DFT results

## Ba5Pa3Te12 (P-62m)
r2SCAN+rVV10 results
E_f: -1.6 eV per atom

## SnMoN2 (P21/m)
r2SCAN+rVV10 results
E_f: -0.1 eV per atom

## MnSr3O5 (No. 103)
r2SCAN+U results
E_f: -2.6 eV per atom

## RuCu6O8 (No. 2)
r2SCAN results
E_f: -0.8 eV per atom

## KNH2 (No. 11)
r2SCAN results
E_f: -0.4 eV per atom
experiment: formation enthalpy = -128.9 kJ/mol, or -0.334 eV/atom (single crystal, 298 K)

## Cu8Pb3O16 (No. 81)
r2SCAN results
E_f: -0.7 eV per atom

## MgAl2SiO6 (Cmcm)
r2SCAN results
E_f: -3.1 eV per atom

## ordered In0.5Ga0.5Sb2 (No. 6)
r2SCAN+rVV10 results
E_f: -0.1 eV per atom

## FeAgAl2 (C2/m)
r2SCAN results
E_f: -0.1 eV per atom

## PtSiSb2 (No. 123)
r2SCAN+rVV10 results
E_f: -0.2 eV per atom

## MgNiAl5 (Cmcm)
r2SCAN results
E_f: -0.2 eV per atom

## bridgmanite (MgSiO3)
r2SCAN results
E_f: -2.9 eV per atom
experiment: formation enthalpy = -1445.1 kJ/mol (perovskite, 298.15 K)

## NbAlPtO6 (No. 60)
r2SCAN results
E_f: -2.2 eV per atom

## InNbF8 (P2/c)
r2SCAN+rVV10 results
E_f: -3.1 eV per atom

## YRhGaSb3 (Cmce)
r2SCAN+rVV10 results
E_f: -0.6 eV per atom

## SnSrGe3 (No. 166)
r2SCAN+rVV10 results
E_f: -0.3 eV per atom

## AlN2O6F (No. 15)
r2SCAN+rVV10 results
E_f: -1.2 eV per atom

## WTi2O6 (No. 136)
r2SCAN+U results
E_f: -2.8 eV per atom

## La2Sr3As4 (No. 12)
r2SCAN results
E_f: -1.5 eV per atom

## Be7C2N2 (No. 115)
r2SCAN+rVV10 results
E_f: -0.6 eV per atom

## HgBa2As2 (No. 36)
r2SCAN+rVV10 results
E_f: -1.1 eV per atom

## TaSi (No. 62), spin-unpolarized
r2SCAN results
E_f: -0.4 eV per atom

## PtMn2 (No. 65)
r2SCAN results
E_f: -0.6 eV per atom

## CsTe3I (No. 3)
r2SCAN results
E_f: -0.7 eV per atom

## Mg3GeO5 (R-3m)
r2SCAN results
E_f: -2.6 eV per atom

## MnBaSbSe4 (No. 58)
r2SCAN results
E_f: -1.1 eV per atom

## IrCuO2 (No. 2)
r2SCAN results
E_f: -0.6 eV per atom

## MnCsTe2 (No. 119)
HSE06 results
E_f: -0.7 eV per atom

## BaSc2O4 (Fd-3m)
r2SCAN results
E_f: -3.5 eV per atom

## La3SrSbSe4 (No. 123)
r2SCAN results
E_f: -1.9 eV per atom

## Ni2Sr4O7 (No. 12)
r2SCAN+U results
E_f: -2.3 eV per atom

## YSi5 (No. 166)
r2SCAN results
E_f: -0.3 eV per atom